DFT results

PBEsol predicts that Sn2Cd4Se3Te3 in P3m1 has a formation energy of -0.30 eV/atom.
PET-OMat-S (machine-learned potential) predicts that MnZnS2 in Cm has a formation energy of -0.68 eV/atom.
LDA gives monoclinic HfWN in Cm, monoclinic a formation energy of -1.09 eV/atom.
PBE+D3(BJ) predicts that hexagonal B2NP in P-6m2, hexagonal has a formation energy of 0.20 eV/atom.
PBE+rVV10L gives trigonal ZrTi2S6 in P-3m1, trigonal (remark: doubtful: it includes the strain energy of another functional's geometry) a formation energy of -1.42 eV/atom.
MACE-MPA-0 (machine-learned potential) gives InGaO2 in R3m (remark: doubtful: it includes the strain energy of another functional's geometry) a formation energy of -1.41 eV/atom.
r2SCAN gives LiCdC12 in P6/mmm (remark: doubtful: it relaxed to a cell whose proportions differ from the given one's by over 8%) a formation energy of -0.05 eV/atom.
rev-vdW-DF2 gives orthorhombic GaB3Sb4 in Amm2, orthorhombic a formation energy of 0.43 eV/atom.
PET-OMat-S (machine-learned potential) gives trigonal Zr3Si3C4Ge2 in P3m1, trigonal (remark: doubtful: it includes the strain energy of another functional's geometry) a formation energy of 0.02 eV/atom.
revPBE predicts that tetragonal SrPbHf2O6 in I-42m, tetragonal (remark: doubtful: it includes the strain energy of another functional's geometry) has a formation energy of -2.72 eV/atom.
PET-MAD-S 1.6 (machine-learned potential) gives alpha-RbAlF4 in P4/mbm, tetragonal a formation energy of -3.67 eV/atom.
PBE gives rhombohedral Ru2CoNiSi8 in R3m, rhombohedral a formation energy of -0.35 eV/atom.
PBEsol gives trigonal VNb2CN2 in P3m1, trigonal a formation energy of -0.97 eV/atom.
PET-OMat-S (machine-learned potential) predicts that orthorhombic Mn3Fe5 in Cmm2, orthorhombic has a formation energy of 0.04 eV/atom.
PET-OMat-S (machine-learned potential) predicts that Ni4GeSi3 in Pm has a formation energy of -0.42 eV/atom.
PBE predicts that tetragonal Ba2NbSnO6 in P4/mmm, tetragonal (remark: doubtful: it includes the strain energy of another functional's geometry) has a formation energy of -2.47 eV/atom.
PET-OMAD-S (machine-learned potential) gives trigonal ordered W0.5Mo0.5N in P3m1, trigonal a formation energy of -0.28 eV/atom.
PET-OMAD-S (machine-learned potential) gives cubic Li2TlBiCl6 in Fm-3m, cubic a formation energy of -1.00 eV/atom.
WC gives PbBi in P4/mmm (remark: doubtful: it includes the strain energy of another functional's geometry) a formation energy of 0.05 eV/atom.
r2SCAN predicts that tetragonal Ba3HfZr2O9 in P4/mmm, tetragonal has a formation energy of -3.62 eV/atom.
r2SCAN gives rhombohedral TiW in R3, rhombohedral a formation energy of 0.07 eV/atom.
LDA predicts that hexagonal CuTlO2 in P63/mmc, hexagonal (remark: doubtful: it includes the strain energy of another functional's geometry) has a formation energy of -0.75 eV/atom.
PET-OMat-S (machine-learned potential) gives trigonal PbCdSSe in P3m1, trigonal a formation energy of -0.50 eV/atom.
r2SCAN gives cubic ordered NaZnAs0.25P0.75 in P-43m, cubic a formation energy of -0.37 eV/atom.